{"formula": "the reaction NH3* + O* → NH2* + OH* on Si/Ti-terminated Ti5Si3(0001)", "xc": "RPBE//rev-vdW-DF2", "remark": "the program warned about an electronic state; an adsorbed atom has sunk below the surface", "activation energy relative to the separately adsorbed reactants [eV]": 1.59}